Task: estimate the PET-MAD-S 1.6 (machine-learned potential) result for CrMoN2 (P-3m1) (+3% biaxial (0001) strain at constant perpendicular cell length).
Answer: energy relative to the unstrained cell 28.13 meV/atom and mean in-plane stress, positive in tension 15.60 GPa

Q: What does GW (G0W0@PBE) give for B1 PbS (+0.75% (001) biaxial strain)?
A: The calculated smallest direct gap is 0.848 eV.
When unstrained PbS (rocksalt, Fm-3m) is measured, the smallest direct gap is 0.41 eV (300 K).